First-principles data

Formula, Space group, Functional, Specific surface energy of the easiest face in its most favourable termination [J m-2], WF of the most easily formed facet in its most stable termination [eV]
HfZr5N6, C2/m, DFT-r2SCAN, 1.58, 2.15
NiRh4Ge2, Pnma, DFT-r2SCAN, 1.49, 4.76